Formula & Symmetry & Method & Formation energy [eV/atom] \\
\hline
NbAl5 & R-3c & PET-OMat-S (machine-learned potential) & -0.23 \\